HSE06 ΔSCF on r²SCAN+rVV10 geometries run on HfO2(-111) (monoclinic, hydroxylated, 2.3 terminal OH nm⁻² + 2.3 bridging OH nm⁻²), surface O atom (bonded to H and Hf, and to Hf of the adsorbate; level with the adsorbate-free surface's top heavy atom) beside intact adsorbed Hf(NEtMe)4, surface concentration Γ = 0.76 nm⁻² (remark: its lab check passed, but had no case like this) finished: O 1s binding energy (referenced to the vacuum level of the adsorbate-free surface, calibrated to one measured line) = 536.85 eV, ΔEB(O 1s) relative to the substrate line = 1.65 eV
HSE06 ΔSCF on r²SCAN+rVV10 geometries run on a-SiO2 (4.1 OH/nm²), surface O atom (bonded to Si, and to Si of the adsorbate; 0.4 Å below the adsorbate-free surface's top heavy atom) beside the adsorbed product of the step O-Si(SiCl3)Cl2* + H2O → O-Si(SiCl3)Cl(OH)* + HCl (earlier: Si2Cl6 binds at O-H and loses Cl as HCl; SiCl3 = trichlorosilyl), surface concentration Γ = 0.69 nm⁻² (remark: its lab check passed, but had no case like this; one small patch, and a learned potential made the glass; the surface is metastable, as it has a lower form; the product may have lower forms) finished: O 1s binding energy (referenced to the vacuum level of the adsorbate-free surface, calibrated to one measured line) = 538.00 eV, ΔEB(O 1s) relative to the substrate line = -0.17 eV
r²SCAN ΔSCF run on TaN(001)/a-Al2O3/TaN(001) stack with 4.8 extra O atoms per nm², O atom (bonded to 4 Al at 1.87 to 2.01 Å; 3.8 Å into the amorphous Al2O3 from the electrode's outer plane) in a stack (remark: atoms' shifts narrowly missed their lab check; one small model of the interface; the stack has a lower, rebuilt form; the oxide's binding energies are probably too high) finished: oxygen 1s photoelectron binding energy Eb below the Fermi level, calibrated to one experimental reference line = 533.46 eV
r²SCAN ΔSCF on r²SCAN+rVV10 geometries run on fully oxygen-covered TiN(111), with the O adatoms extending the N sublattice and a third of them carrying H, surface O atom (bonded to 3 Ti, and to Hf of the adsorbate; 0.1 Å above the adsorbate-free surface's top heavy atom) beside intact adsorbed HfF4, surface concentration Γ = 1.08 nm⁻² (remark: its lab check passed, but had no case like this; an idealized termination) finished: binding energy of the O 1s photoemission line (zero at the Fermi level, calibrated using one measured line) = 530.87 eV